Simulation summary

According to r2SCAN, Pt<sub>4</sub>Ru<sub>5</sub> (I4/mmm, no. 139) has a small-sphere absorption in water over the 400–700 nm range of 6.8 μm²/μm³ and a small-sphere absorption in water over the 700–1350 nm range of 1.6 μm²/μm³.

At the r2SCAN level, Rh<sub>2</sub>Y (Fd-3m, no. 227) shows a small-sphere absorption in water over the 400–700 nm range of 13 μm²/μm³ and a small-sphere absorption in water over the 700–1350 nm range of 2.9 μm²/μm³.